{"formula": "OH-terminated α-cristobalite SiO2(101) with 4.9 single Si-OH groups per nm²", "case": "band of the O-H stretch of OH bonded to La (2 modes per cell) at the reacting site before the step La-O-H* + Hf(NMe2)4 → La-O-Hf(NMe2)3* + HNMe2 (earlier: LaCp3 binds at O-H and loses Cp as CpH, then H2O replaces the grafted group's Cp with OH, releasing CpH (twice)), 1.6 nm² cell", "xc": "rev-vdW-DF2", "remark": "not checked against measurements; other bonds also changed, which the equation doesn't show", "infrared intensity (per cell, field normal to the surface) [km/mol]": 49}
{"formula": "Si(100)-(2×1):H with one H bonded to each Si of every dimer", "case": "band of the antisymmetric Hf-O stretch of O bonded to C and Hf (mixed with the O-C stretch of CH3 bonded to O; one mode per cell) at the reacting site after the step Si-H* + Hf(OMe)4 → Si-Hf(OMe)3* + MeOH, 1.2 nm² cell", "xc": "r2SCAN+rVV10", "remark": "not checked against measurements; the product may have lower forms", "infrared intensity (per cell, field normal to the surface) [km/mol]": 0.1}